Computed values

Crystal	Symmetry	Method	Remark	net magnetic moment μ [μB per atom]
NaCl-type LiBr	-	hybrid DFT (HSE06)	-	0.00
VPd3B	Pm-3m	DFT (PBE)	-	0.72
Sc3TcPt2Sb3	Imm2	r²SCAN+rVV10	-	0.19
CrSbTe	P21/c	r²SCAN+rVV10	the magnetic order is undecided	1.00
TmLuO3	R-3	DFT (r2SCAN)	4f moments left out	0.00
FeIBrF	P42mc	r²SCAN+rVV10	-	0.00
Np2Pt2In	P4/mbm	DFT (r2SCAN)	-	0.00
Sc2MgSi2	P4/mbm	DFT (PBE)	-	0.00
Ba9Pd	Immm	DFT (r2SCAN)	-	0.09
SrCN2	I4/mcm	DFT (r2SCAN)	-	0.00
K4BaO3	I-4m2	hybrid DFT (HSE06)	-	0.00
NaCa4As3	P1	DFT (r2SCAN)	-	0.00
Li2B2H7(BH4)	P1	DFT (PBE)	-	0.00
Li3CoH6	R-3	DFT (PBE)	-	0.00
LuMg2Rh4Bi	R-3m	DFT (r2SCAN)	-	0.00
ScMgGa	P4/nmm	DFT (r2SCAN)	-	0.13
AlB3O6	P-1	r²SCAN+rVV10	-	0.00
CsTiBr4	Cmcm	r²SCAN+rVV10	-	0.00
CeScS2	Fd-3m	DFT (PBE)	-	0.00
Pb4SbS5	R-3m	r²SCAN+rVV10	-	0.00
LiO3	Cmcm	DFT (r2SCAN)	-	0.00
Cs2PtICl3	Amm2	hybrid DFT (HSE06)	-	0.00
Sc3Os3BeSi2	P-62m	DFT (r2SCAN)	-	0.00
LuRu2Si2	I4/mmm	DFT (PBE)	-	0.00
PbTa3S6	P63/mcm	DFT (r2SCAN)	-	0.00
KLaNbMoO6	C2/m	hybrid DFT (HSE06)	-	0.00
AlVO4	Cmcm	DFT (r2SCAN)	-	0.00
Ca2CoNi2Al	Cmcm	DFT (PBE)	-	0.00
VReMn	I4mm	DFT (r2SCAN)	-	0.00
TlCl	P213	r²SCAN+rVV10	-	0.00
matlockite-type BaHCl	-	DFT (r2SCAN)	-	0.00
Tl2Hf3Se4Br6	P-3	r²SCAN+rVV10	-	0.00